Calculated properties

Q: What does DD-PBE0 on HSE06 geometries give for a silicon-on-hafnium substitution (Si_{Hf}) in monoclinic HfO2 (P21/c, #14) (charge +1, spin 1/2, about C1 symmetry, nucleus: O with 3 Hf at 2.07 to 2.15 Å, 4.2 Å from the atom with the most spin)?
A: The ¹⁷O A_iso is -4.18 MHz, the anisotropic part b of the ¹⁷O hyperfine interaction (A∥ = a_iso + 2b) is -2.17 MHz, the ¹⁷O nuclear quadrupole coupling e²Qq/h is -1.13 MHz and the net spin within the atom's Voronoi cell is 0.011 electrons.

Q: What does RPBE//rev-vdW-DF2 give for the decomposition of adsorbed SiBrI2 to adsorbed SiI2 and adsorbed Br on the silicon-terminated (10-11) face of hexagonal MoSi2 (remark: not checked against measurements; the surface itself rearranges)?
A: The reaction energy for separately adsorbed reactants and products is -0.71 eV.